Calculated properties

SrIr4In6 (I-42m), (001) surface, 5.0 Å film; DFT-PBEsol; E_surf: 1.45 J/m²
Hf3CuC (Cmcm, No. 63), (1 1 0) surface, 9.5 Å thick film; HSE12 (remark: doubtful: it includes the strain energy of another functional's geometry); E_surf: 2.48 J/m²
Zr2TiN (P6_3/mmc, No. 194), (11-20) surface, 7.9 Å thick film; DFT-HSE06 (remark: doubtful: it includes the strain energy of another functional's geometry); E_surf: 2.07 J/m²
Zr5C4 (R-3m), (10-11) surface, 11.5 Å film; r2SCAN+SOC (remark: doubtful: it includes the strain energy of another functional's geometry); E_surf: 3.22 J/m²
CaLaAgTe3 (P2_1/m, No. 11), (1 1 0) surface, 7.7 Å thick film; optB86b-vdW (remark: doubtful: it includes the strain energy of another functional's geometry); E_surf: 0.69 J/m²
Hf5Fe4Zn (P4/mmm, No. 123), (1 1 0) surface, 4.4 Å thick film; DFT-r2SCAN; E_surf: 2.21 J/m²
Ca4ZnAl (P4/mmm, No. 123), (1 1 0) surface, 5.2 Å thick film; DFT-PBEsol; E_surf: 0.64 J/m²
Zn5SSe3Te (R3m, No. 160), (11-20) surface, 8.0 Å thick film; PBEsol+D3(BJ) (remark: doubtful: it includes the strain energy of another functional's geometry); E_surf: 0.65 J/m²
Ni3AsS (Pmc2_1, No. 26), (0 1 0) surface, 12.9 Å thick film; DFT-HSE06 (remark: doubtful: it includes the strain energy of another functional's geometry); E_surf: 0.56 J/m²
Zr2Ta2Rh (I4/mmm, No. 139), (1 1 0) surface, 4.7 Å thick film; MACE-MPA-0 (machine-learned potential); E_surf: 1.79 J/m²
Sc4GaC2Sb (P-6m2), (11-20) surface, 8.3 Å film; r2SCAN+SOC (remark: doubtful: it includes the strain energy of another functional's geometry); E_surf: 1.39 J/m²
Co3Ga2Al2 (R-3m, No. 166), (10-11) surface, 10.2 Å thick film; SevenNet-0 (machine-learned potential); E_surf: 1.73 J/m²
La2CrO6 (C2/c, No. 15), (0 0 1) surface, 16.0 Å thick film; DFT-r2SCAN; E_surf: 0.72 J/m²
ScHf4N4 (I4/m, No. 87), (0 0 1) surface, 6.7 Å thick film; DFT-r2SCAN; E_surf: 1.64 J/m²
Re3Ru (Imm2, No. 44), (1 0 0) surface, 8.2 Å thick film; DFT-PBEsol; E_surf: 3.69 J/m²
YMnPdSi2 (I-4m2, No. 119), (1 0 0) surface, 8.0 Å thick film; DFT-r2SCAN; E_surf: 1.22 J/m²
SnGeSiO6 (P312, No. 149), (11-20) surface, 4.8 Å thick film; DFT-PBEsol; E_surf: 1.42 J/m²
La3AuGa3Ge2 (P-62m, No. 189), (10-10) surface, 18.9 Å thick film; vdW-DF2 (remark: doubtful: it includes the strain energy of another functional's geometry); E_surf: 0.61 J/m²
Fe2Co3Ni2 (R3m, No. 160), (11-20) surface, 3.7 Å thick film; DFT-r2SCAN; E_surf: 2.43 J/m²
Sr2Ag2Ge (C2/c, No. 15), (0 1 0) surface, 8.9 Å thick film; PET-OMAD-S (machine-learned potential); E_surf: 0.65 J/m²
CoNi4Cu (P4/mmm), (101) surface, 4.8 Å film; DFT-PBEsol; E_surf: 2.58 J/m²
In3Ga2P5 (I-4m2, No. 119), (1 0 0) surface, 6.0 Å thick film; DFT-r2SCAN; E_surf: 0.82 J/m²
CoSb2O6 (P-31m, No. 162), (11-20) surface, 10.4 Å thick film; MACE-MPA-0 (machine-learned potential) (remark: not the ground state); E_surf: 1.06 J/m²
Y2CS (P6_3/mmc, No. 194), (11-20) surface, 9.2 Å thick film; DFT-r2SCAN; E_surf: 1.64 J/m²